Computed values

When a pair made of a P atom occupying a N lattice site and a Ga self-interstitial in wurtzite GaN (in the q = +1 charge state) is calculated with r2SCAN, the net atomic charge from Bader analysis for one Ga atom 3.0 Å from the center of the defect is 1.33 e, the net atomic charge from Bader analysis for one Ga atom 3.1 Å from the center of the defect is 1.59 e, the net atomic charge from Bader analysis for one Ga atom 3.2 Å from the center of the defect is 1.57 e, the net atomic charge from Bader analysis for one N atom 3.2 Å from the center of the defect is -1.59 e, the net atomic charge from Bader analysis for one Ga atom 3.4 Å from the center of the defect is 1.47 e and the net atomic charge from Bader analysis for one N atom 3.7 Å from the center of the defect is -1.60 e.
When a Ga atom (in GaHO; bonded to O, and to 4 O of the surface) of the adsorbed product of the step (O)2GaEt* + H2O → (O)2Ga(OH)* + C2H6 (earlier: GaEt3 binds at O-H and loses Et as C2H6, then the grafted group loses Et as C2H6 to another O-H) on hydroxylated β-Ga2O3(010) at a terminal OH coverage of 5.8 nm⁻² and a bridging OH coverage of 5.8 nm⁻² (coverage 0.73 × 10¹⁴ cm⁻²) is calculated with r2SCAN on r2SCAN+rVV10 geometries (remark: the product may have lower forms), the atoms-in-molecules (AIM) charge on Ga in the ground state is 1.94 e, the Bader charge on core-ionised Ga, counting the hole's positive charge is 2.35 e and the Bader electrons gained by the adsorbate upon core-hole creation (overestimates the charge transfer) is 0.44.
We ran r2SCAN on r2SCAN+rVV10 geometries on a surface Ga atom (bonded to 3 O, and to C of the adsorbate; 1.8 Å below the adsorbate-free surface's top heavy atom) beside intact adsorbed C2H4 on pristine surface of amorphous InGaZnO4 (coverage 0.86 × 10¹⁴ cm⁻²) (remark: one small patch, and a learned potential made the glass; a bond of the surface opens) and found that its atoms-in-molecules (AIM) charge on Ga in the ground state is 1.62 e and its Bader charge on core-ionised Ga, counting the hole's positive charge is 1.96 e.